Crystal & Symmetry & Functional & Formation enthalpy [eV per atom] \\
\hline
SrRhSn2 & Cmcm & DFT (r2SCAN) & -0.69 \\
C30H20Cl2 & No. 2 & r2SCAN+rVV10 & 0.02 \\